First-principles data

Within r2SCAN with a full core hole, an O atom (neighbours Ga at 1.87 Å (which has 4 O), Ga at 1.87 Å (4 O), Ga at 1.92 Å (4 O)) in amorphous 2:3:1 indium-gallium-zinc oxide (quenched sample no. 8, free of defects, convolved with a 1 eV broadening function, energies calibrated on the observed peak of ZnO) (remark: not checked against measurements; a learned potential made the glass) is found to have a cross section at the 1st of 3 maxima in the O K-edge NEXAFS spectrum of 1.37 Mb, a X-ray absorption cross-section σ at the 2nd of 3 O K-edge peaks of 0.64 Mb and a σ_abs at the 3rd of 3 O K-edge peaks of 0.47 Mb. inward diffusion of N at the stepped Rh(211) surface (the most weakly bound atom of an adsorbed layer of 5.6 N atoms/nm² (4 per cell), with the others left on the surface, from its most stable site on the surface to that up to 2.15 Å deep) was studied in r2SCAN+rVV10 + harmonic transition-state theory on rescaled rev-vdW-DF2 geometries and vibrations (remark: not checked against measurements; the slab may have a lower magnetic state; metastable, as a structure with two adatoms bonded lies lower), where its base-10 logarithm of the rate constant in s⁻¹ at 200 °C equals 1.3, its base-10 logarithm of the rate constant in s⁻¹ at 300 °C equals 3.3 and its base-10 logarithm of the rate constant in s⁻¹ at 400 °C equals 4.6. A vacancy of O next to interstitial H in theta-Al2O3 (space group C2/m) (charge 0, spin 1/2, on the O site with 3 Al at a mean 1.79 Å, about Cs symmetry, nucleus: Al with 3 O at 1.76 to 1.80 Å and 1 H at 1.93 Å, with the most spin, mean of 2 alike) was studied in HSE06 hybrid DFT (remark: this charge is never the stable one; the isotropic part lacks core polarization), where its principal ²⁷Al hyperfine coupling of smallest magnitude equals 398 MHz, its intermediate-magnitude principal value of the ²⁷Al hyperfine tensor equals 399 MHz and its largest-magnitude principal component of A(²⁷Al) equals 477 MHz. Within rev-vdW-DF2, Sc substituting for one Si atom in the top layer of the Co/Si-terminated CoSi(100) surface (remark: this method missed its lab check on pure metals) is found to have a ΔE_seg (this site minus the equivalent site at 4.4 Å depth) of -1.07 eV. the reaction Ni(CH2CHCH2)(Cp)* + H* → Ni(Cp)* + CH3CHCH2* on Al-terminated Ni2Al3(10-11) was studied in harmonic transition-state theory on optB88-vdW//rev-vdW-DF2 (remark: the same calculation in rev-vdW-DF2 missed its lab check on barriers; only an estimate, as no saddle converged), where its log₁₀(k_1/s⁻¹), forward step, per site with θ = 1 for each adsorbed reactant, T = 200 °C equals 0.4, its log₁₀(k_1/s⁻¹), forward step, per site with θ = 1 for each adsorbed reactant, T = 300 °C equals 2.6, its log₁₀(k_1/s⁻¹), forward step, per site with θ = 1 for each adsorbed reactant, T = 400 °C equals 4.1 and its log10(k_rev/s⁻¹) at 300 °C, per site at unit coverages equals -25.8. Within PBE0-D3(BJ)/SMD//B3LYP-D4, the aqueous cleavage of the Ge-Ge bond of GeH2(GeH3)-GeH3 (a cluster model of germanium) by F⁻ (6 further explicit waters, etchant at 1 mol/L, direct path with no adduct) (remark: this method missed its lab check; the change with temperature is unreliable; ωB97M-V's barriers for Ge and SiGe are far above those from measured etch rates) is found to have a decadic logarithm of the Eyring–Polanyi rate per bond in s⁻¹ at 80 °C with etchant at 1 mol dm⁻³ of -10.6. a single Pt adatom on Nb(100) was studied in transition-state theory on RPBE with r2SCAN+rVV10's prefactor (remark: the same calculation in r2SCAN+rVV10 missed its lab check on barriers; the prefactor is assumed, and may be tenfold off), where its exchange frequency per pathway with a surface atom at 25 °C equals 1.4e-11 s⁻¹, its exchange frequency per pathway with a surface atom at 100 °C equals 6.1e-07 s⁻¹, its exchange frequency per pathway with a surface atom at 250 °C equals 0.12 s⁻¹ and its exchange frequency per pathway with a surface atom at 400 °C equals 110 s⁻¹. Within PBEsol on HSE06 geometries, the Ge_{Si}-S_{O} complex in alpha-quartz SiO2 (q = -1, S = 1/2, approximately C1 symmetry) (remark: a lower, rearranged state exists) is found to have a total spin population on the Ge atoms of 0.37 electrons, a total spin population on the O atoms of 0.30 electrons, a total spin population on the S atoms of 0.30 electrons and a total spin population on the Si atoms of 0.03 electrons. Within harmonic transition-state theory on r2SCAN+rVV10//rev-vdW-DF2, *CH3CH → *CH3C + *H on the Si/Ti-terminated Ti5Si3(0001) facet (remark: the same calculation in rev-vdW-DF2 missed its lab check on barriers; run without spin, with rev-vdW-DF2's change with spin added; the program warned about an electronic state) is found to have a lg(k_fwd/s⁻¹) at 200 °C of 8.7, a lg(k_fwd/s⁻¹) at 300 °C of 9.4, a lg(k_fwd/s⁻¹) at 400 °C of 9.9 and a log10(k_rev/s⁻¹) at 300 °C, per site at unit coverages of -1.2. Within DD-PBE0 on HSE06 geometries, O on N's site next to Si on B's site in h-BN (space group P63/mmc) (at the measured lattice, charge -1, spin 1/2, about C1 symmetry, nucleus: B with 3 N at 1.52 to 1.53 Å, 2.16 Å from the atom with the most spin) (remark: this charge is never the stable one) is found to have an isotropic hyperfine parameter a for ¹¹B of 63.6 MHz, a ¹¹B anisotropic hyperfine constant b (A∥ = a + 2b) of 8.88 MHz, a ¹¹B quadrupolar coupling constant C_Q of 0.53 MHz and a N↑ − N↓ in the atom's Voronoi cell of 0.129 electrons. Within r2SCAN on r2SCAN+rVV10 geometries, a C atom (in C12H29N3Ta; bonded to 2 H, N and C; 4.0 Å above the adsorbate-free surface's top heavy atom) of the adsorbed product of the step O-H* + Ta(NtBu)(NEt2)3 → O-Ta(NtBu)(NEt2)2* + HNEt2 on hydroxylated hexagonal La2O3(0001) surface at a coverage of 10.0 OH nm⁻² (0.83 nm⁻² coverage) (remark: one of several forms of this termination; the surface is metastable, as it has a lower form; the product may have lower forms; a little less sure, as it converged slowly) is found to have a Bader charge of C with the core hole (hole charge included) of -0.74 e and a core-hole-induced increase in the adsorbate's Bader electron count (overestimates CT) of 0.15. ferroelectric orthorhombic (Pca2_1) Hf0.5Zr0.5O2(001) sandwiched between RuAl(110) electrodes under short-circuit conditions (8 cation planes thick, ordered alloy, CsCl-type RuAl strained to fit the film, abrupt single-domain model, polarization counted from cubic fluorite, with 1/2 O removed for each outermost cation at its top interface, polarized away from the top interface) was studied in LDA on r2SCAN+rVV10 geometries (remark: the same calculation in HSE06 missed its lab check), where its electron barrier Φ_e at the interface with negative bound polarization charge equals 1.12 eV, its Φ_n (P pointing toward the interface) equals 1.48 eV, its hole barrier height for polarization directed away from the interface equals 2.89 eV and its Φ_p (P pointing toward the interface) equals 2.53 eV.